formula & symmetry & method & result \\
\hline
Li2FeO2 & C2/m & r2SCAN+U shifted to the HSE06 gap & refractive index at 589 nm (along b) 1.89; refractive index at 589 nm (at 25° from c) 1.91; refractive index at 589 nm (at 29° from a) 1.93 \\
CaCd(OH)2Cl2 & P3m1 & r2SCAN+rVV10 & bulk modulus 51 GPa \\
SrZnSbF & #129 & r2SCAN meta-GGA & electron density of states mass 0.40 m_e; effective density of conduction states at 300 K 6.4e+18 per cm³; distance to the next conduction band 1.45 eV; hole mass 0.39 m_e; hole density of states mass 3.8 m_e; effective density of valence states at 300 K 1.9e+20 per cm³ \\
HfZr$_3$C$_4$ & #221 & r2SCAN meta-GGA & unscreened plasma energy of free electrons 3.14 eV; lowest plasmon 16.11 eV; sunlight absorbed by an opaque piece 52 %; daylight through a 10 nm film 32 %; mean interband ε2 from 800 to 2500 nm 25 \\
Sc$_{12}$RuAl$_3$ & #123 & r2SCAN meta-GGA & states at the Fermi level 0.77 per eV per atom \\
RbMg$_4$Sb$_3$ & #123 & r2SCAN+rVV10 & distance to the next valence band 0.10 eV \\
CsNp$_2$Cl$_6$ & #12 & r2SCAN+rVV10 & energy of formation -2.28 eV per atom \\
Na2Ga2SiS6 & Fdd2 & r2SCAN meta-GGA & mean Bader charge (Na) 0.88 e; mean Bader charge (Ga) 1.32 e; mean Bader charge (Si) 2.72 e; mean Bader charge (S) -1.19 e \\